DFT results

With DFT-LDA, we obtain for (N, H) co-doped anatase TiO₂ (1 N_O + 1 H_i in 16 f.u.) (stress-free Pm cell, most stable ordering found, in the frame of the ideal anatase cell with a ≤ b) (remark: the same calculation in r2SCAN+rVV10 missed its lab check) a frequency of the soft mode polarized along a of 250 cm^-1, a soft-mode frequency along the b axis of 245 cm^-1, a soft-mode frequency (E ∥ c) of 344 cm^-1, a proportion of the ionic dielectric response along a arising from the soft phonon of 0.48, a soft-mode fraction of the ionic dielectric constant along b of 0.53 and a soft-mode dielectric strength normalised to the sum over all polar phonons (E ∥ c) of 0.79. Calculations on HfCl4 adsorbed on a full inhibitor layer of aniline (bound by aniline → C6H6N* + H*; 2.7 per nm²) on bare NiSi(010) surface, indexed in Pnma with b as the shortest axis (slab cell with a surface area of 1.13 nm²) with rev-vdW-DF2//r2SCAN+rVV10 (remark: not checked against measurements; the slab has a lower form) yield an adsorption energy for molecular (undissociated) adsorption, negative if favourable of -0.98 eV. With PBE0-D3(BJ)//ωB97X-D3(BJ), we obtain for the gas-phase ion-pair formation e⁻ + GaCl(NEtMe) → GaCl⁻ + NEtMe⁺ (rearranged) + e⁻ (remark: not checked against measurements) a thermochemical threshold at 0 K of 5.82 eV. Calculations on the reaction O-HfCl3* + Me2NNH2 → O-HfCl2(NHNMe2)* + HCl (co-reactant's ligand exchange; following O-H* + HfCl4 → O-HfCl3* + HCl; the grafted Hf is bonded to one O and one OH of the surface) on α-cristobalite SiO2(101) with 4.9 single silanols per nm² (1.63 nm² cell) with transition-state theory on rev-vdW-DF2//r2SCAN+rVV10 (remark: r2SCAN+rVV10 missed its lab check on barriers; a barrierless path may exist; a lower path may exist; the products lie above the transition state; the saddle may be that of another motion) yield a log10 r (r in s⁻¹ per free site), from the gas phase at 1 Torr and 100 °C of 2.8, a log10 r (r in s⁻¹ per free site), from the gas phase at 1 Torr and 200 °C of 2.5, a log10 r (r in s⁻¹ per free site), from the gas phase at 1 Torr and 300 °C of 2.3, a log10 r (r in s⁻¹ per free site), from the gas phase at 1 Torr and 400 °C of 2.2, a log₁₀ of the first-order rate constant for reaction from the adsorbed state, in s⁻¹, at 100 °C of 3.0 and a log₁₀ of the first-order rate constant for reaction from the adsorbed state, in s⁻¹, at 200 °C of 5.4. Calculations on the antiphase domain boundary on (110) in RhAl (Pm3̄m) (1/2[11̄1] shift, after a sideways translation away from the ideal geometry) with RPBE on r2SCAN geometries (remark: the same calculation in r2SCAN missed its lab check) yield a fault energy per unit area of 592 mJ/m². With r2SCAN-D4//ωB97X-D3(BJ), we obtain for the gas-phase dissociative electron attachment e⁻ + BEtCl → BCl⁻ + C2H5 (remark: not checked against measurements) a thermochemical threshold at 0 K of 2.61 eV. Calculations on the gas-phase dissociative ionization e⁻ + BH2(OEt) → BH2 + OEt⁺ (rearranged) + 2 e⁻ with r2SCAN-D4//ωB97X-D3(BJ) (remark: not checked against measurements) yield a thermochemical threshold at 0 K of 12.10 eV. With r2SCAN-D4//ωB97X-D3(BJ), we obtain for the gas-phase dissociative electron attachment e⁻ + InMe(OH)2 → In(OH)2 + CH3⁻ (remark: not checked against measurements) a thermochemical threshold at 0 K of 2.47 eV. Calculations on germanium diffusing interstitially in bixbyite In₂O₃ (path: the lowest for long-range travel, charge +4) with r2SCAN meta-GGA (remark: depends on the cell's size; a rival form or path lies close; not checked against measurements) yield a minimum eigenvalue of ΔP_ij = P_ij(saddle) − ⟨P_ij(ground state)⟩, averaged over orientations, P being the elastic dipole tensor (positive for expansion) of -20.5 eV, a ΔP_2 (ΔP_1 ≤ ΔP_2 ≤ ΔP_3), principal values of the saddle-point elastic dipole minus the orientation-averaged ground-state dipole, positive = expansive of 0.2 eV and a maximum eigenvalue of the elastic dipole difference P_saddle − ⟨P_gs⟩, with ⟨ ⟩ the average over orientations (positive = expansive) of 6.9 eV. Calculations on the reaction Si-O + HCl → Si-Cl + H-O of one molecule with one Si-O bond in phosphorus-doped oxide (PSG) with 1 P per 8 Si (Si₃₂P₄O₇₄ cell) (site selected as typical, Si–O distance 1.62 Å, first shell of 4 O for the attacked Si and 2 Si for the leaving O, Si–O–Si = 141°) with rev-vdW-DF2 on r2SCAN+rVV10 geometries (remark: the same calculation in r2SCAN+rVV10 missed its lab check on reaction energies; the glass is a bond-switching model; other bonds change too) yield an energy of reaction from the separated gas molecule and glass, negative when energetically favored of 0.99 eV. With transition-state theory on r2SCAN+rVV10, we obtain for one NO molecule in fluorine-doped silicate glass (SiOF) with 7 at% F (Si₃₆F₈O₆₈ supercell) (at the migration bottleneck of one glass model, inside a ring with 8 Si and 8 O members, centred 2.41 Å from the nearest atom before gas insertion, tightest contact 2.66 Å from guest N to host O) (remark: not checked against measurements; the glass is a bond-switching model; the search can miss sites where the gas takes an electron or reacts; uncertain by an order of magnitude or more; a real film may be far more permeable) a log₁₀[P/(mol m⁻¹ s⁻¹ Pa⁻¹)] (that cell, dilute gas, 25 °C) of -17.9, a log₁₀[P/(mol m⁻¹ s⁻¹ Pa⁻¹)] (that cell, dilute gas, 200 °C) of -16.9, a log₁₀[P/(mol m⁻¹ s⁻¹ Pa⁻¹)] (that cell, dilute gas, 400 °C) of -16.3 and a log₁₀[P/(mol m⁻¹ s⁻¹ Pa⁻¹)] (that cell, dilute gas, 900 °C) of -15.5. With B2GP-PLYP-D3(BJ)//ωB97X-D3(BJ), we obtain for the dissociative (e,2e) ionization of gas-phase SnO(OH) to OH⁺ and neutral SnO (remark: not checked against measurements) a thermochemical threshold at 0 K of 14.60 eV. With ωB97M-V//ωB97X-D3(BJ), we obtain for gaseous Ir(hfac)(CO)2⁺ (cation of: dicarbonyl(hexafluoroacetylacetonato)iridium) a spin multiplicity of the lowest electronic state of 2. Calculations on a polar o-phase (Pca21) Hf₀.₅Zr₀.₅O₂ (001) layer between two grounded Si-terminated CoSi₂ (001) contacts (16 cation planes across the film, ordered alloy configuration, misfit taken up by straining the fluorite-type CoSi₂, abrupt single-domain approximation, P measured from cubic fluorite) with RPBE on r2SCAN+rVV10 geometries (remark: the same calculation in HSE06 missed its lab check; the electrode is strained by up to 5.1%) yield an electron barrier height for polarization directed away from the interface of 1.37 eV, an electron injection barrier at the electrode to which the polarization points of 1.35 eV, a depth of the valence-band maximum below the electrode Fermi level (P away from the interface) of 2.76 eV and a hole injection barrier at the electrode to which the polarization points of 2.78 eV. With LAK on r2SCAN geometries, we obtain for an In atom (neighbours O at 2.07, 2.08, 2.11, 2.16 and 2.24 Å; nearest metal Zn at 3.12 Å; 3.38 Å from the defect) at interstitial H (charge 0; as H on metal; nearest metals In at 1.9 Å, Ga at 2.5 Å, In at 3.0 Å, Zn at 3.2 Å and In at 3.3 Å) in a-InGaZnO (In:Ga:Zn = 2:1:1) (remark: a learned potential made the glass; the structure isn't a minimum in HSE06; the isotropic part lacks core polarization; this form is never the stable one in HSE06) an isotropic ¹¹⁵In HFCC of -53.2 MHz, a principal ¹¹⁵In hyperfine coupling constant of least magnitude of -52.6 MHz, a principal ¹¹⁵In hyperfine coupling constant of intermediate magnitude of -53.1 MHz and a ¹¹⁵In hyperfine coupling tensor principal component (largest in magnitude) of -53.9 MHz. Calculations on polar orthorhombic (Pca21) ZrO2 with Nb on 12.5% of the cation sites and N on 6.25% of the anion sites (stress-free, one quasi-random Zr28Nb4O60N4 cell, single domain, axis 1 the long one and 3 along the polarization as counted from fluorite) with DFT-LDA (remark: not checked against measurements) yield an e33 of -1.58 C/m2, an e31 of -1.42 C/m2, an e32 of -1.77 C/m2, an e15 of -0.29 C/m2 and an e24 of 0.84 C/m2. Calculations on the gas-phase dissociative electron attachment e⁻ + Al(iPr) → Al + iPr⁻ with CCSD(T)//ωB97X-D3(BJ) (remark: not checked against measurements) yield a thermochemical threshold at 0 K of 2.82 eV. Calculations on OH⁻ attack on a Si(OH)₃-OSi(OH)₃ cluster representing SiO₂ with Si–O bond rupture in aqueous medium (no further explicit waters, etchant at 1 mol/L, associative path) with ωB97M-V/SMD//B3LYP-D4 (remark: this method missed its lab check; with so few waters the separated reactants lie too high, so the etchant seems too reactive) yield a gas-phase electronic energy component of the Gibbs free energy of activation at 25 °C of 39.8 kJ/mol, an implicit solvation contribution to the free energy barrier at 25 °C of 2.4 kJ/mol, a ZPE contribution to ΔG‡ at 25 °C of -5.8 kJ/mol, a thermal enthalpy correction to ΔG‡ (excluding ZPE) at 25 °C of -2.1 kJ/mol and a −TΔ‡S (25 °C) of 4.3 kJ/mol. Calculations on the Si₀.₅Ge₀.₅(100)-(2×1) surface with one H on each dimer atom, after Cl has replaced 6.5 H per nm² (A = 1.23 nm² per surface cell) with HSE06//r2SCAN+rVV10 (remark: one random arrangement of the alloy; r2SCAN+rVV10 missed its lab check on level shifts) yield an E_HOMO of the slab's top half (vs. vacuum level) of -6.58 eV and a LUMO level of the upper half of the slab relative to vacuum of -4.90 eV. Calculations on aniline adsorbed on bare β-Mo2N(001) (intact molecule, surface coverage 0.69 nm^-2) with r2SCAN+rVV10 (remark: this method missed its lab check; the surface is metastable, as it has a lower form) yield an adsorbate binding energy E_b (more negative = stronger binding) of -2.67 eV. With B2GP-PLYP-D3(BJ)//ωB97X-D3(BJ), we obtain for the gas-phase dissociative ionization e⁻ + BHF2 → BF2 + H⁺ + 2 e⁻ (remark: not checked against measurements) a thermochemical threshold at 0 K of 18.13 eV. With rev-vdW-DF2, we obtain for CH2CNCH adsorbed on Ir(111) (remark: this method missed its lab check) a formation energy taking CH₄(g), NH₃(g) and H₂(g) as reference states of 3.52 eV. Calculations on cerium-doped tetragonal ZrO₂ (space group P42/nmc) with clustered, neighbouring dopants occupying 12.5% of the cation sites (Zr₂₈Ce₄O₆₄ supercell, zero stress) with HSE06 on r2SCAN+rVV10 geometries (remark: the same calculation in r2SCAN+rVV10 missed its lab check) yield an energy difference from the polar Pca2_1 phase, E − E(Pca2_1) of 14.8 meV per formula unit. With r2SCAN+rVV10//rev-vdW-DF2, we obtain for CHCHO* dissociation into HCO* and CH* on Mo(110) (remark: not checked against measurements) a reaction energy with each species adsorbed separately of -0.68 eV. With one-shot HSE06 on r2SCAN+rVV10 orbitals and geometries, we obtain for an m-ZrO₂ (111) slab in vacuum (P21/c, 5 cation layers) (both in-plane lattice parameters strained by -1.5%, bare faces) (remark: this method missed its lab check; the k-mesh can miss a band edge) an ionisation energy from the bulk band edge (mean of both faces) of 8.11 eV. With GGA-PBEsol, we obtain for a 3-atom Al cluster on bare tetragonal W2N(001), of the β-Mo2N type (lowest form found, unreacted with the surface) (remark: the same calculation in r2SCAN+rVV10 missed its lab check; the surface is metastable, as it has a lower form) a per-atom dissociation energy of the supported cluster into isolated adatoms of 0.03 eV, an E_(N−1) + E_1 − E_N (adsorbed clusters and isolated adatom) of 0.33 eV, an E/atom above the bulk metal of -0.72 eV and an E_b = (E_slab + n E_atom − E_cluster/slab)/n of 4.53 eV. With rev-vdW-DF2//PBE0-D3(BJ), we obtain for the gas-phase reaction CH3Br → CH3 + Br a reaction enthalpy Δ_rH at T = 298 K of 297.2 kJ/mol. Calculations on an In atom (bonded to 5 O; 3.88 Å from the defect) at interstitial H (charge +1; as a hydroxyl; nearest metals Ga at 2.6 Å, In at 2.6 Å, In at 2.6 Å, In at 3.0 Å and Zn at 3.2 Å) in a-InGaZnO (In:Ga:Zn = 3:1:1) with r2SCAN meta-GGA (remark: such values missed their lab check, which had only other elements; a learned potential made the glass) yield a C_Q(¹¹⁵In) of 149 MHz and an EFG tensor asymmetry of 0.86. With GGA-PBEsol, we obtain for randomly distributed Al_Ta substitutional defects in TaC (Fm3̄m) (24% of Ta sites, equivalent to 12.0 per 100 total lattice sites) a density ρ of 12.1 g/cm3 and a (V − V_perfect)/V_perfect at equal number of lattice sites (uncertainty ≥ 0.5 pp) of -2.7 %. Calculations on the third transition state in the aqueous cleavage of the Si-Ge bond of Si(GeH3)F2-GeH3 (a cluster model of SiGe) by OH⁻ (3 further explicit waters, etchant at 1 mol/L, associative path; at this point: H transfer) with ωB97M-V/SMD//B3LYP-D4 yield an IAO charge on the central Si atom of 1.64 e and an IAO charge on the leaving Ge of -0.18 e. With HSE06 hybrid DFT, we obtain for H interstitial in a TiN(001)/monoclinic HfO₂(010)/TiN(001) stack (in monoclinic HfO₂, 10.4 Å from the outermost electrode plane at interface 2, 9.4×10¹³ cm⁻²) (remark: one site in one model) an equilibrium defect charge state at the electrode's Fermi level of -1 e, a Bader charge transfer from defect to electrode, in electrons gained by the electrode of -0.48, a nearest-neighbour distance of the H atom (H–Hf) of 1.99 Å and a Bader charge of the H atom of -0.53 e. With r2SCAN+rVV10, we obtain for a polar Pca2_1 Hf₀.₅Zr₀.₅O₂(001) slab between the (110) faces of two molybdenum electrodes shorted together (8 cation planes thick, ordered alloy, bcc Mo strained to fit the film, abrupt single-domain model, polarization counted from cubic fluorite, polarized from bottom to top, with one O vacancy between cation planes 3 and 4 from the bottom, on a site that is threefold in the bulk, one per 79 Å², neutral cell, planes counted from the interface that the polarization points away from) (remark: not checked against measurements; the defect is spread over several sites) a local density of states at the Fermi energy in cation plane 1 of 0.13 per eV per cation, a local density of states at the Fermi energy in cation plane 2 of 0.0095 per eV per cation, a local density of states at the Fermi energy in cation plane 3 of 0.00067 per eV per cation, a local density of states at the Fermi energy in cation plane 4 of 5.6e-05 per eV per cation, a local density of states at the Fermi energy in cation plane 5 of 5.9e-05 per eV per cation and a local density of states at the Fermi energy in cation plane 6 of 0.00078 per eV per cation.